Crystal; System; Functional; Remark; Result
initially bare ZrN(100) with 4.8 N per nm² removed and 3 F put in place of each; 0.84 nm² cell; r²SCAN+rVV10; "a rebuilt layer, which a real surface needn't reach; from a provisional projection; its electronic state is in doubt"; "mean ICOHP of the intact back bonds to N before the modification (surface Zr bonded to 1 F of the added atoms) -3.30 eV; mean ICOHP of the intact back bonds to N after the modification (surface Zr bonded to 1 F of the added atoms) -3.47 eV"
(10-10) surface of AlN, capped with one NH2 per top-layer Al and one H per top-layer N, in which 6.5 NH2 per nm² have been replaced by Br; 0.93 nm² cell; r²SCAN+rVV10; from a provisional projection; "mean ICOHP of the intact back bonds to N before the modification (surface Al bonded to 1 Br of the added atoms) -5.41 eV; mean ICOHP of the intact back bonds to N after the modification (surface Al bonded to 1 Br of the added atoms) -5.31 eV"
a rearranged form of amorphous Si3N4 with F and NH, after adsorbing 0.9 HF per nm²; 1.16 nm² cell; r²SCAN+rVV10; "a rebuilt layer, which a real surface needn't reach; from a provisional projection; one patch of a glass that a learned potential made"; "mean ICOHP of the intact back bonds to N before the modification (surface Si bonded to 1 F of the added atoms) -7.52 eV; mean ICOHP of the intact back bonds to N after the modification (surface Si bonded to 1 F of the added atoms) -8.15 eV"
(10-10) surface of GaN, capped with one NH2 per top-layer Ga and one H per top-layer N, in which 4.1 NH2 per nm² have been replaced by Br; 0.99 nm² cell; r²SCAN+rVV10; from a provisional projection; "mean ICOHP of the intact back bonds to N before the modification (surface Ga bonded to 1 Br of the added atoms) -5.46 eV; mean ICOHP of the intact back bonds to N after the modification (surface Ga bonded to 1 Br of the added atoms) -5.69 eV"